Simulation summary

* Ni4SbAs (space group Imma): DFT (r2SCAN) 3d-projected electron count per Ni site in the occupied bands 8.9, occupied Ni 3d band center relative to the Fermi level -1.90 eV, 5s-projected electron count per Sb site in the occupied bands 1.7, occupied Sb 5s band center relative to the Fermi level -10.37 eV, 5p-projected electron count per Sb site in the occupied bands 3.5, occupied Sb 5p band center relative to the Fermi level -4.54 eV
* SrAg4Ge2 (space group Cmmm): DFT (r2SCAN) ε2 at 3 eV excluding the intraband (Drude) term 7.4, ε2 at 5 eV excluding the intraband (Drude) term 5.7